* Ga₇N₆(0001) surface (R3m): r²SCAN surface energy per unit area 1.1 J/m²
* Ta₇O₁₆(BO₃) (Pm): r²SCAN mass density 7.19 g/cm^3, energy above the lowest-energy combination of other phases 52 meV per atom, cohesive energy per atom 7.29 eV/atom
* ordered Rb₀.₂₅K₀.₇₅HgSbTe₂.₅Se₀.₅ (Pm): r²SCAN incompressibility 13 GPa
* CsZr₂Ti₃NbO₁₃ (P1̄), gap: HSE06, wavelength: 589, thickness: 500: r²SCAN with independent particles and HSE06's gap spread of the absorption onset energy E_onset between polarisations 0.28 eV, α at λ = 589 nm 0.00 per μm, maximum theoretical power conversion efficiency (PCE) of a solar absorber layer 500 nm thick 0.0 %, high-frequency dielectric constant ε∞ in the independent-particle approximation 3.46, V-number 29.8
* Cu2Hg2Cd2In2SnS9 (P1): r²SCAN+rVV10, at 0 K, by one route spontaneous polarization 43.0 μC/cm2
* CoNi₆Zn (Fm3̄m): r²SCAN net magnetization 0.7 Bohr magnetons per atom
* CuAuO₂ (P2₁/c), temperature: 600, bands: hse06, carriers: electrons, doping: 19: AMSET without the carriers' screening of phonons (r²SCAN's bands fitted to HSE06's, with spin-orbit coupling) AMSET electron drift mobility at T = 600 K 20 cm² V⁻¹ s⁻¹, electron drift mobility along the second-best axis at T = 600 K from AMSET 13 cm² V⁻¹ s⁻¹, POP share of the total electron scattering rate at 600 K (pure crystal) 86 %, electron POP scattering rate at 600 K (undoped crystal) 90.6 per ps, AMSET carrier mobility at an n-type doping level of 10¹⁹ cm⁻³ and T = 600 K 18 cm² V⁻¹ s⁻¹, electrical conductivity σ calculated with AMSET for 10¹⁹ cm⁻³ electron doping at 600 K 28 S/cm
* Li₂Cu₄TiWTe₈ (I4̄m2): r²SCAN heat of formation -0.4 eV/atom
* Ca3Y3Bi2Se4 (P-3m1): rev-vdW-DF2 heat of formation -1.7 eV/atom
* CdI (P3̄m1): r²SCAN+rVV10 net magnetization 0.0 Bohr magnetons per atom
* PdPt₂Te₃(101̄1) surface (P6₃/mmc): r²SCAN+rVV10 surface energy per unit area 0.7 J/m²
* CaZn₂(101̄0) surface (P6₃/mmc): r²SCAN surface energy per unit area 0.8 J/m²